Calculated properties

1. LaZrNbO6 in #163: DFT-r2SCAN E_f -3.46 eV atom⁻¹
2. Al2LaSi2 in #123: AM05 cell volume per atom 18.9 Å3/atom